HSE06 gives ZnLiCsSe2 (I-4m2, #119) a theoretical band-gap energy of 2.99 eV.
PBEsol predicts that GaNa4I5 (C2/m, #12) has a θD^el of 154.8 K.
PBEsol gives KNaSeO4 (I-4, #82) a VRH shear modulus G of 5.55 GPa, an isotropic Young's modulus in the Voigt–Reuss–Hill (VRH) scheme of 15.44 GPa, an elastic stiffness coefficient c11 of 38.74 GPa, an elastic stiffness coefficient c12 of 20.84 GPa and an elastic stiffness coefficient c13 of 19.46 GPa.
r²SCAN predicts that GaInP2 (R3m, #160) has a wavenumber of the lowest-lying optical phonon at the Brillouin zone centre (negative if imaginary) of 48.39 1/cm.
r²SCAN+D3(BJ) predicts that ZrSn2Se6 (R-3, #148) has an a-axis length of 6.631 Å, a unit-cell parameter c of 18.77 Å, a ρ of 5.592 g cm⁻³, a mean nearest-neighbour distance of 2.710 Å, a shortest Se–neighbor distance in the first coordination shell of 2.708 Å and a longest Se bond length in the first coordination shell of 2.722 Å.
r²SCAN gives AlIn2YN4 (Cmmm, #65) a mean atomic volume of 12.0 Å3/atom.
OFR2 predicts that B2PSb (R3m, #160) (pressure: 8 GPa) has a theoretical band-gap energy of 0.30 eV.
M05-2X predicts that Se5S3 (P1) (at 8 GPa) has a theoretical lowest direct band-gap energy E_dir of 4.192 eV.
r²SCAN predicts that CdMg2Se2Te (Cmc21, #36) (-3% uniaxial deformation along [100]) has a low-frequency dielectric constant of 7.9.
r²SCAN+SOC gives ThLaN2I (P21/m, #11) (pressure: 1 GPa) a mean atomic volume of 25.5 Å3/atom.
SevenNet-0 (machine-learned potential) gives Ir2NiCr3Zr6 (Cmmm, #65) a wavenumber of the lowest-lying optical phonon at the Brillouin zone centre (negative if imaginary) of 30.96 1/cm.
rVV10 gives W3MoS4O4 (Pm) (remark: without LO-TO splitting) a top zone-centre optical mode of 601 1/cm.
HSE06 predicts that BaSiP2O8 (C2/m, #12) (-1% uniaxial deformation along [010]) has a theoretical band-gap energy of 7.33 eV.
r²SCAN gives TiTa2Si3C6 (P3m1, #156) (sheared by +3.6% between the [0001] and [11-20] axes) (remark: without LO-TO splitting) a top zone-centre optical mode of 787 1/cm.
r²SCAN gives GaV (Cmcm, #63) a wavenumber of the lowest-lying optical phonon at the Brillouin zone centre (negative if imaginary) of -27.24 1/cm.
rSCAN gives Co3Ru3TiTa (P4mm, #99) a density of states within about 0.2 eV of the Fermi energy of 1.106 states/eV per atom.
PBEsol gives Zn4MgO5 (I4/mmm, #139) (-0.75% isotropic strain within the (100) plane) a wavenumber of the lowest-lying optical phonon at the Brillouin zone centre (negative if imaginary) of 95.11 1/cm, a κl,avg (300 K) of 10.45 W/mK, a 300 K lattice thermal conductivity (LTC) transverse to the c axis of 11.06 W/mK and a lattice thermal conductivity (κxx + κyy + κzz)/3 at room temperature with one isotope per element of 10.56 W/mK.
HSE06 gives Al2AsBi (I-42d) a mean atomic volume of 27.0 Å3/atom.
HSE06 predicts that BeCd3Se2Te2 (Pmm2) has a theoretical band-gap energy of 1.51 eV.
r²SCAN predicts that Ba4GeP (P4/mmm, #123) has an a-axis length of 5.558 Å, a unit-cell parameter c of 7.837 Å, a ρ of 4.478 g cm⁻³ and a mean nearest-neighbour distance of 3.381 Å.
OFR2 predicts that Cu5Rh (Cmmm, #65) (sheared by +5.4% between the [100] and [001] axes) has a density of states within about 0.2 eV of the Fermi energy of 0.471 states/eV per atom, a strain energy Es of 9.792 meV/atom and a tangential stress of 4.785 GPa.
r²SCAN gives barium peroxide (C2/m, #12) a highest phonon frequency at q = 0 for the cell used in the calculation of 908.6 1/cm.
r²SCAN gives ZnSn2PbS4 (Cm, #8) a low-frequency dielectric constant of 22.4.
r²SCAN gives NbNi3 (Pmmn) (-2% uniaxial strain along [010]) a wavenumber of the lowest-lying optical phonon at the Brillouin zone centre (negative if imaginary) of 139.4 1/cm.